Simulation summary

At the BLYP level, S substituting for P in a sheet of AgBiPCl (under +1% of biaxial strain in its plane, 25% S) (remark: doubtful: the moment doesn't fit the electron count, so bands are partly filled on this k-mesh) shows a net spin magnetisation per cell of 0.696 Bohr magnetons and a max. atomic spin moment m$_s$ of 0.145 Bohr magnetons.

At the DFT-LDA level, a N dopant on an O site (N$_\text{O}$) in scheelite-type ZrSiO$_4$ (12.5% N doping) shows a net spin magnetisation per cell of 1 Bohr magnetons and a max. atomic spin moment m$_s$ of 0.709 Bohr magnetons.